At the r²SCAN+rVV10 on r²SCAN geometries level, (111) cleavage through a layer of interstitial C in Co1 Si2 in #225 (fluorite-type structure, 2.05 C per nm² (1 per 4 primitive surface cells), charge-neutral cell, cleaved between atomic planes 1.53 Å apart, Si-terminated on both sides) (remark: not checked against measurements) shows a change in rigid work of separation per C atom relative to the pure crystal of -0.43 eV, a rigid-block cohesive strength estimated at the separation of maximum traction in r2SCAN of 30.5 GPa and a relative change in maximum cleavage stress with respect to the pristine crystal, estimated at the separation where the r²SCAN traction peaks of -4.3 %.